Computed values

- gaseous Ru(vtms)(CO)2, name: dicarbonyl(vinyltrimethylsilane)ruthenium: ωB97M-V//ωB97X-D3(BJ) (remark: not checked against measurements) adiabatic electron affinity 1.55 eV
- 2H-AlN, interstitial O (Oᵢ), q = +1, spin S = 1/2: HSE06 (partly with r2SCAN force constants) + T-matrix (remark: not checked against measurements; the defect's scattering is probably a little low; a charged defect's resonance can depend on the cell's size; leaves out scattering by the defect's spin or reorientation) lowest resonant phonon-scattering frequency (sharp or broad, from the scattering phase shifts) 5.8 THz
- amorphous indium gallium oxide with an atomic In:Ga ratio of 1:5, O atom (bonded to 3 Ga at 1.81 to 1.95 Å), undefected host, quenched structure no. 3: LAK on r2SCAN geometries (remark: such values missed their lab check; a learned potential made the glass) quadrupole coupling C_Q of ¹⁷O 5.35 MHz
- cleavage of the silicon–chlorine bond by aqueous F⁻ on a halogen-etched silicon surface modeled as a Si(SiH₃)₃–Cl cluster, 6 additional explicit water molecules, 1 M etchant, associative mechanism: ωB97M-V/SMD//B3LYP-D4 (remark: this method missed its lab check; the change with temperature is unreliable; rough, as its top isn't a saddle) Gibbs energy barrier at 80 °C (largest rise from the reactants or any minimum reached first) 32.1 kJ/mol, log10 of the Eyring rate per bond in s⁻¹ (80 °C, 1 mol/L of etchant) 8.1
- cleavage by aqueous HF of the Hf–N bond in a HfF₃-NHHf(OH)₃ cluster modeling the oxidized surface of hafnium nitride, 3 additional explicit H₂O, etchant at 1 mol L⁻¹, path starting with binding of the new group at the metal center: r2SCAN-D4/SMD//B3LYP-D4 (remark: this method missed its lab check; the change with temperature is unreliable; the metal has fewer neighbors than in many solids, so may react far more easily than its film; the metal may hold too few waters; ωB97M-V's barriers on metals are below measured ones; forms with a further bridge, which can be much lower, were left out) log10 of the Eyring rate per bond in s⁻¹ (80 °C, 1 mol/L of etchant) 3.3
- initially clean buckled-dimer Si(100)-p(2×2) with 13.5 F atoms added per nm², one impact of a neutral 15 eV Ar atom, 0° incidence, aim 0.1 Å from the highest Si atom, line of flight 1.30 Å from F at +0.8 Å and 1.50 Å from F at +0.6 Å relative to the top, T_slab = 0 K, at the peak of the force on the projectile: r²SCAN (remark: not checked against measurements; one trajectory, not a mean) potential energy (relative to the slab at rest and the projectile far away) 7.78 eV
- In-Ga-Zn oxide (amorphous, 3:1:1 metal atomic ratio), O atom (bonded to 3 In and 1 Ga; 3.13 Å from the defect) at interstitial H (charge +1; as a hydroxyl; nearest metals Zn at 2.4 Å, In at 2.6 Å, In at 2.7 Å, In at 2.8 Å and In at 3.4 Å): r²SCAN (remark: not checked against measurements; a learned potential made the glass; without the cell's charged background, about 0.2 eV higher per unit of positive charge; with the core hole its sign may differ) initial-state O 1s binding-energy shift (relative to its element's mean in the defect-free film) 0.29 eV, initial-state O 1s binding-energy shift (relative to the same atom without the defect) 0.08 eV
- tetragonal ZrSiO₄ (#141), interstitial H (Hᵢ), charge +1, C1 symmetry, local vibrational mode: the highest of 4, mainly a stretch of O-H: HSE06 at r2SCAN's lattice (remark: rough, as the stretch pulls hard on its neighbours) harmonic wavenumber 3284 cm-1
- amorphous gallium zinc oxide with an atomic Ga:Zn ratio of 2:1, O atom (bonded to 1 Ga and 2 Zn; 3.91 Å from the defect) at interstitial H (charge +1; as a hydroxyl; nearest metals Ga at 2.3 Å, Ga at 2.6 Å, Ga at 2.7 Å, Ga at 3.1 Å and Ga at 3.3 Å): r²SCAN (remark: not checked against measurements; a learned potential made the glass; includes a lasting rearrangement of the glass; without the cell's charged background, about 0.2 eV higher per unit of positive charge; with the core hole its sign may differ) initial-state O 1s binding-energy shift (relative to its element's mean in the defect-free film) -0.19 eV, initial-state O 1s binding-energy shift (relative to the same atom without the defect) 0.06 eV
- monoclinic Al₇ScN₈ (#8), K dopant on a Sc site (K_Sc), ordered phase of the alloy: r2SCAN with HSE06 band edges + a polaron self-interaction correction (remark: such peaks were too low in GaN) emission peak if radiative (electron capture at charge -1) 1.82 eV
- H-terminated Si(001)-(2×1), neutral Ga atom on Si's site, 2.36 nm² surface cell: r2SCAN+rVV10 (remark: a state is metallic, and so sensitive to the k-mesh) mean length of the Ga atom's bonds to the host (in the second atomic layer) 2.41 Å, mean length of the Ga atom's bonds to the host (in the fourth atomic layer (between the dimer rows)) 2.40 Å, mean length of the Ga atom's bonds to the host (in the ninth atomic layer) 2.38 Å
- bare Pd(111) substrate, ordered monolayer of the carboxylic acid C11H5F17O2 (R-COOH → RCOO* + ½ H2, R = 1H,1H,2H,2H-perfluorodecyl), surface density 3.81 molecules per nm², 1 in each cell: r2SCAN+rVV10 on rev-vdW-DF2 geometries (remark: not checked against measurements; r2SCAN+rVV10's magnetism here may be an artefact) reaction energy per molecule (from the uncoated surface and the gas, negative if favourable) -1.32 eV, work function of the uncoated surface 5.33 eV
- hydroxyl-covered α-Al₂O₃(11̄02) with terminal OH at 4.1/nm² and bridge-bonded OH at 4.1/nm², band of the O-H stretch of hydrogen-bonded OH bonded to three Al (4 modes per cell) at the reacting site before the step O-H* + HfCl4 → O-HfCl3* + HCl, 1.2 nm² supercell: rev-vdW-DF2 (remark: not checked against measurements) infrared intensity (per cell, field normal to the surface) 610 km/mol
- amorphous In-Ga-Zn oxide (In:Ga:Zn = 3:2:1), Zn atom (bonded to 6 O; to 5 O without the defect; 3.01 Å from the defect) at interstitial H (charge -1; as a hydroxyl; nearest metals Zn at 2.4 Å, Zn at 2.6 Å, Ga at 2.7 Å, In at 2.7 Å and In at 3.0 Å): HSE06 on r2SCAN geometries (remark: such values missed their lab check; a learned potential made the glass; metals trap two of the electrons, and in HSE06 such forms are almost never as stable as charge +1; includes a lasting rearrangement of the glass) quadrupole coupling C_Q of ⁶⁷Zn 13.7 MHz
- B1 TaC, Ir dopant on a Ta site (Ir_Ta): RPBE (remark: not checked against measurements) isotropic principal value of the elastic dipole (positive if it expands the crystal) -1.3 eV
- RuCp2 adsorbed on Ru(10-15) precovered with 8.9 NH per nm², 1.69 nm² surface supercell: r2SCAN+rVV10//rev-vdW-DF2 (remark: the same calculation in rev-vdW-DF2 missed its lab check on clean surfaces) adsorption energy (negative if bound) -1.04 eV
- gas-phase protolysis Cu(acac)2 + (CH3)3CNH2 → Cu((CH3)3CNH)(acac) + Hacac, Hacac: acetylacetone (enol), acac: acetylacetonate: collision-limit rate theory on ωB97M-V//ωB97X-D3(BJ) (remark: this method missed its lab check on rates; no saddle was found, and the real rate may be far lower) log10 of an upper bound on the rate constant in cm³ molecule⁻¹ s⁻¹ (100 °C, high-pressure limit) -21.8, log10 of an upper bound on the rate constant in cm³ molecule⁻¹ s⁻¹ (200 °C, high-pressure limit) -18.9, log10 of an upper bound on the rate constant in cm³ molecule⁻¹ s⁻¹ (300 °C, high-pressure limit) -17.1, log10 of an upper bound on the rate constant in cm³ molecule⁻¹ s⁻¹ (400 °C, high-pressure limit) -15.8
- amorphous gallium zinc oxide with an atomic Ga:Zn ratio of 5:1, 13 O atoms (those within 4 Å of the defect) at an O vacancy (charge +2; the missing O was bonded to 3 Ga; nearest metals Ga at 1.8 Å, Ga at 1.9 Å, Ga at 2.6 Å, Ga at 3.2 Å and Ga at 3.3 Å): r²SCAN (remark: not checked against measurements; a learned potential made the glass; includes a lasting rearrangement of the glass; without the cell's charged background, about 0.2 eV higher per unit of positive charge) mean initial-state O 1s binding-energy shift (relative to the same atoms without the defect) 0.10 eV
- GaAlSb2 (P-4m2), vanadium (V, which isn't a vacancy) on Al's site, an ordered alloy: HSE06 (remark: this method missed its lab check on levels) zero phonon line (hole capture at charge -1) 0.74 eV, relaxation energy (hole capture at charge -1) 0.15 eV, mean phonon energy (hole capture at charge -1) 18 meV, lower bound on the Huang Rhys factor (hole capture at charge -1) 8.3, classical barrier to nonradiative capture (hole capture at charge -1) 0.59 eV, emission peak if radiative (hole capture at charge -1) 0.59 eV
- bare anatase TiO2(101), surface Ti atom (bonded to 5 O, and to Cl of the adsorbate; 0.6 Å below the adsorbate-free surface's top heavy atom) beside reacted SiHCl3 (split into Cl2HSi (on O and Ti) and Cl (on Ti)), coverage 0.86 per nm²: HSE06 ΔSCF on r2SCAN+rVV10 geometries (remark: its lab check passed, but had no case like this; other products may be lower; less sure for a transition metal in a compound) core-level Ti 2p3/2 binding-energy shift (relative to the substrate's own line) 0.15 eV
- a 2-atom Sn cluster on bare RuO2(110), unreacted with the surface: PBEsol (remark: the same calculation in r2SCAN+rVV10 missed its lab check; the slab's magnetism may be an artefact) energy of the heaped or upright form less the flat-lying form 3.14 eV
- α-GaN, pair made of an Al dopant on a Ga site and a Cd dopant on a Ga site (Al_Ga–Cd_Ga), charge 0, spin 1/2, about Cs symmetry, nucleus: N with 3 Ga at 1.90 to 1.92 Å and 1 Cd at 2.14 Å, 3.55 Å from the atom with the most spin, mean of 2 alike: HSE06 principal ¹⁴N hyperfine value (smallest in size) -1.15 MHz, principal ¹⁴N hyperfine value (middle in size) -1.20 MHz, principal ¹⁴N hyperfine value (largest in size) 7.52 MHz, core-polarization part of the isotropic ¹⁴N hyperfine coupling -2.86 MHz
- interstitial H near the interface of Al2O3 on In-terminated InAs(001), 2.1 Å into the InAs from interface 2, the lower cation-terminated (001) face of InAs against Al2O3, bonded to 1 As at charge +1, bonded to 1 In at charge -1: r²SCAN (remark: one site in one model; includes a wider rearrangement of the stack; not converged with the cell's size; a charge may be bound only by the small cell; the same calculation in HSE06 missed its lab check) effective correlation energy U (charge 0) -0.47 eV
- amorphous gallium zinc oxide with an atomic Ga:Zn ratio of 1:1, O atom (of a hydroxyl; neighbours Ga at 1.98 Å (which has 5 O), Zn at 2.08 Å (5 O), Zn at 2.25 Å (5 O); H at 0.983 Å; 0.98 Å from the defect) at interstitial H (charge +1; as a hydroxyl; nearest metals Zn at 2.5 Å, Ga at 2.5 Å, Zn at 2.5 Å, Zn at 2.6 Å and Ga at 2.8 Å), broadening width 1 eV, energies corrected to reproduce the experimental peak in ZnO: LAK with a full core hole on r2SCAN geometries (remark: not checked against measurements; a learned potential made the glass; includes a lasting rearrangement of the glass) peak cross-section of the O K-edge absorption (1st of 2 peaks) 1.26 Mb, peak cross-section of the O K-edge absorption (2nd of 2 peaks) 0.97 Mb
- gaseous Mn(CO)5, name: pentacarbonylmanganese: binary-encounter-Bethe (BEB) theory on G0W0 levels//ωB97X-D3(BJ) (remark: not checked against measurements) peak total electron-impact ionization cross section 18.7 Å², electron energy at the peak of the ionization cross section 96 eV
- Si₃N₄/Al₀.₂₅Ga₀.₇₅N (polar faces), Si atom (bonded to 4 N at 1.71 to 1.87 Å; 1.9 Å from the defect's centre; 1.2 Å into the amorphous Si3N4 from the interface at the N face (000-1) of Al0.25Ga0.75N) at an N dangling bond (backed by two Ga and one Al) (charge -1; 0.7 Å into the Al0.25Ga0.75N from the interface at the N face (000-1) of Al0.25Ga0.75N) in a stack: r2SCAN ΔSCF on HSE06 geometries (remark: atoms' shifts narrowly missed their lab check; one small model of the interface; the defect has rebonded away from its first site; the frozen core made Si's shifts 12% too large in test molecules) core-level Si 2p binding-energy shift (relative to the mean line inside the amorphous Si3N4 without the defect) -0.57 eV
- H₂O₂ precursor or reactant on an unpassivated monoclinic HfO₂(001) surface, coverage 0.95 per nm², reacted: split into O2H (on Hf) and H (on O), 1 O-H bond opened: HSE06-D3//r2SCAN+rVV10 (remark: the surface is metastable, as it has a lower form; other products may be lower) reactive adsorption energy from the gas (negative if exothermic) -3.19 eV
- rutile SnO₂ (#136), pair made of a Sb dopant on a Sn site and a Sn monovacancy (Sb_Sn–V_Sn), charge -2, spin 1/2, about C1 symmetry, nucleus: Sn with 6 O at 1.93 to 2.12 Å, 2.09 Å from the atom with the most spin: PBEsol on HSE06 geometries (remark: not fully relaxed; the isotropic part lacks core polarization) isotropic ¹¹⁹Sn hyperfine coupling a 225 MHz, axial ¹¹⁹Sn hyperfine coupling b (A∥ = a + 2b) 4.66 MHz
- low-cristobalite SiO₂(101) (single-silanol coverage: 4.9 nm⁻²), band of the Si-O stretch of O bonded to Si and Sn (mixed with the Sn-O stretch of O bonded to Si and Sn; one mode per cell) at the reacting site after the step O-SiMe3* + Sn(NMe2)4 → O-Sn(NMe2)3* + SiMe3(NMe2) (earlier: SiMe3(NMe2) binds at O-H and loses NMe2 as HNMe2), 1.6 nm² supercell: PBEsol (remark: the product may have lower forms) mean length of the stretching bonds 1.611 Å
- p(2×1)-O/W(110) (0.5 ML, threefold hollow), surface W atom (bonded to O and 10 W, and to O of the adsorbate; 1.2 Å below the adsorbate-free surface's top heavy atom) beside the adsorbed product of the step MeOH → OMe* + H* (MeOH dissociates at a bond to H), θ = 0.88 nm⁻²: PBEsol ΔSCF on r2SCAN+rVV10 geometries (remark: its lab check passed, but had no case like this; the product may have lower forms) core-level W 4f7/2 binding energy (from the Fermi level, calibrated to one measured line) 31.70 eV, core-level W 4f7/2 binding-energy shift (relative to the substrate's own line) 0.31 eV
- bare Co(0001), O atom (bonded to 3 Co of the surface; one of 2 alike) of the adsorbed product of the step O2 → O* + O* (O2 dissociates at its O-O bond), coverage 1.19 per nm²: r2SCAN ΔSCF on r2SCAN+rVV10 geometries (remark: the product may have lower forms) core-level O 1s binding energy (from the Fermi level, calibrated to one measured line) 529.09 eV
- amorphous indium zinc oxide with an atomic In:Zn ratio of 1:2, O atom (bonded to 2 In and 1 Zn; to 3 In and 1 Zn without the defect; 3.26 Å from the defect) at an O vacancy (charge 0; the missing O was bonded to 2 In and 2 Zn; nearest metals In at 1.7 Å, Zn at 2.1 Å, Zn at 2.4 Å, In at 2.6 Å and Zn at 3.2 Å): r²SCAN (remark: such values missed their lab check; a learned potential made the glass; it may ionize in a larger cell; the sign means little, as η is near 1) quadrupole coupling C_Q of ¹⁷O -1.80 MHz, field-gradient asymmetry η 0.98